First-principles data

Formula, Symmetry, Functional, Result
Br6K3U, P2_1/c, r2SCAN+U, average K Bader charge 0.86 e; average U Bader charge 2.03 e; average Br Bader charge -0.77 e
Y3Mg2Au3Zn, Amm2, DFT (r2SCAN), mean Bader basin volume V_Bader of Y 16.6 Å3; mean Bader basin volume V_Bader of Mg 7.6 Å3; mean Bader basin volume V_Bader of Au 37.5 Å3; mean Bader basin volume V_Bader of Zn 19.5 Å3
AlZnZr2, P4/mmm, DFT (r2SCAN), unscreened plasma energy of the conduction electrons 3.92 eV; smallest eigenvalue of the unscreened plasma frequency tensor 2.90 eV; lowest bulk plasmon energy 15.84 eV; −Re(ε)/Im(ε) at a wavelength of 633 nm 0.03; opaque-surface solar absorptance α_sol 43 %; T_vis of a 10 nm film 29 %
Al2BaGaPt, I4mm, DFT (r2SCAN), imaginary part of the dielectric constant due to interband transitions at 0.5 eV 28; imaginary part of the dielectric constant due to interband transitions at 0.75 eV 27; imaginary part of the dielectric constant due to interband transitions at 1 eV 43; imaginary part of the dielectric constant due to interband transitions at 1.25 eV 42; imaginary part of the dielectric constant due to interband transitions at 1.5 eV 25; imaginary part of the dielectric constant due to interband transitions at 2 eV 18
ScRhIn, Pnma, DFT (r2SCAN), color coordinate L* 79; CIELAB a* 0.00; CIELAB yellow-blue coordinate b* 1; CIELAB chroma 1
BiNb2O6, C2/m, DFT (r2SCAN), mean Bader basin volume V_Bader of Bi 18.5 Å3; mean Bader basin volume V_Bader of Nb 10.0 Å3; mean Bader basin volume V_Bader of O 14.9 Å3
GePd4Se8, R-3m, DFT (r2SCAN), zz component of the Ge electric-field-gradient tensor in its principal axis system -3.52 ×10²¹ V/m²; η of the EFG at Ge 0.00; magnitude of e²qQ/h at the Ge site 16.7 MHz; highest nuclear quadrupole resonance frequency of germanium 2.78 MHz
C5H8NO4Tl, P21, r2SCAN+rVV10 shifted to the HSE06 gap, photon energy hν at the 1 per micron onset of direct absorption 5.18 eV; calculated energy difference ΔE (absorption onset minus band gap) 0.50 eV; photon energy hν at the 10 per micron onset of direct absorption 5.44 eV; direct optical absorption coefficient α at λ = 589 nm 0.00 per μm; ideal solar conversion efficiency of a 0.5 micron thick PV cell without phonon-assisted absorption 0.0 %
Al4CaY5, P4/mmm, DFT (r2SCAN), unscreened plasma energy of the conduction electrons 2.22 eV; smallest eigenvalue of the unscreened plasma frequency tensor 1.59 eV; lowest bulk plasmon energy 12.77 eV; −Re(ε)/Im(ε) at a wavelength of 633 nm 0.17; opaque-surface solar absorptance α_sol 41 %; T_vis of a 10 nm film 22 %
La6MnS14Sn2, P3, hybrid DFT (HSE06), calculated band gap 2.7 eV
CrK2Mn2O6, C2, r2SCAN+U shifted to the HSE06 gap, index of refraction at 589 nm almost perpendicular to the ab-plane 1.91; index of refraction at 589 nm along a principal axis tilted 8° from a 2.16; refractive index n along [010] at λ = 589 nm 2.26
Cu18Ga, R-3, DFT (r2SCAN), spectral reflectance R(λ) at 450 nm 57 %; spectral reflectance R(λ) at 550 nm 67 %; spectral reflectance R(λ) at 633 nm 74 %; spectral reflectance R(λ) at 650 nm 77 %